Calculated properties

With DFT-r2SCAN, we obtain for Ruddlesden–Popper Sr<sub>3</sub>Ti<sub>2</sub>O<sub>7</sub> (I4/mmm) an elongation of the equilibrium crystal habit of 1, an ECS flatness of 1.325, an area fraction of the dominant facet family in the Wulff shape of 40 %, a mean surface energy of the equilibrium morphology of 0.97 J m⁻², an E<sub>form</sub> (5 nm NP) of -3.288 eV per atom and a sphericity of the equilibrium crystal shape of 0.88. With DFT-r2SCAN, we obtain for P<sub>i</sub> in Pd<sub>13</sub>B<sub>2</sub> (P-1) a binding energy of a single interstitial P atom of 1.24 eV, a relaxation volume Ω<sub>rel</sub> of an interstitial phosphorus atom of 18.8 Å^3 and a change in the cell's net magnetic moment due to a single phosphorus interstitial of 0.00 Bohr magnetons. Calculations on Ga<sub>7</sub>Al<sub>24</sub>RuN<sub>32</sub> (Cm) with DFT-r2SCAN yield a cell volume per atom of 10.7 A^3/atom. With DFT-r2SCAN, we obtain for Co<sub>4</sub>Al<sub>3</sub>Ge (Im-3m) a volumetric mass density of 7.04 g/cc, an energy relative to competing phases of 20 meV/atom, a crystal binding energy relative to isolated atoms of 4.60 eV per atom and a total density of states (TDOS) at E<sub>F</sub> of 0.24 per eV per atom. Calculations on the (013) face of HfVTc (Imma) with DFT-r2SCAN yield a surface energy γ of 2.84 J m⁻². With r²SCAN+rVV10, we obtain for the (100) face of BeCdSn<sub>2</sub>As<sub>4</sub> (I-4) a surface energy γ of 0.95 J m⁻². Calculations on the (110) face of Ta<sub>3</sub>Ru<sub>5</sub>B<sub>2</sub> (P4/mbm) with r²SCAN+rVV10 yield a surface energy γ of 3.49 J m⁻². With r²SCAN+rVV10, we obtain for LaIn<sub>4</sub> (Cmmm) a cell volume per atom of 26.4 A^3/atom. Calculations on the (21-34) face of La<sub>3</sub>MoO<sub>6</sub> (R-3) with r²SCAN+U yield a surface energy γ of 1.00 J m⁻². Calculations on FeB-type zirconium monogermanide with DFT-r2SCAN yield an elongation of the equilibrium crystal habit of 1.13, an ECS flatness of 1.007, an area fraction of the dominant facet family in the Wulff shape of 45 %, a mean surface energy of the equilibrium morphology of 1.37 J m⁻², an E<sub>form</sub> (5 nm NP) of -0.660 eV per atom and a sphericity of the equilibrium crystal shape of 0.90. Calculations on 1T-zirconium(IV) sulfide with r²SCAN's harmonic phonons yield a zero-point renormalization of the band gap at fixed lattice parameters (r2SCAN phonons) of -120 meV and a fixed-cell band-gap renormalisation at 300 K using r2SCAN phonons of -127 meV. With DFT-r2SCAN, we obtain for Zr<sub>2</sub>PtSi<sub>2</sub> (Immm) a net spin moment of 0.00 μB/atom. Calculations on the (310) face of Cu<sub>3</sub>Ir<sub>4</sub>O<sub>12</sub> (Im-3) with DFT-r2SCAN (remark: on the second side of (310), next to Cu and O) yield a dissociation barrier of adsorbed H<sub>2</sub> (r2SCAN) of 0.42 eV, a r2SCAN energy of H<sub>2</sub> fragments coadsorbed on neighboring sites of -0.84 eV and a r2SCAN TS energy for H<sub>2</sub> dissociation relative to the gas-phase molecule and clean surface of -0.05 eV. With DFT-r2SCAN, we obtain for Na2Ti4O9 (C2/m) a high-frequency dielectric constant ε<sub>∞</sub> of 4.19, a lowest optical phonon frequency at Γ of -21 cm⁻¹ and a highest optical phonon frequency for q → 0 including the nonanalytic term of 976 cm⁻¹. With DFT-r2SCAN, we obtain for the (0001) face of Ag<sub>2</sub>CrO<sub>2</sub> (P-3m1) an adsorption energy of intact CH<sub>4</sub> (r²SCAN) of -0.06 eV. Calculations on MgHfN<sub>2</sub> (I4<sub>1</sub>/amd) with G₀W₀@r²SCAN (with r²SCAN's spin-orbit coupling added) yield a smallest direct bandgap in single-shot GW (G₀W₀) with spin–orbit effects of 1.86 eV and a calculated difference between the direct and fundamental band gaps (G0W0+SOC) of 0.00 eV.